How well do first-principles methods describe huntite-type EuAl3B4O12?

Lattice constant a: calculated: PBEsol 9.326 Å | expt.: 9.319 Å (huntite)
Lattice constant c: calculated: PBEsol 7.274 Å | expt.: 7.273 Å (huntite)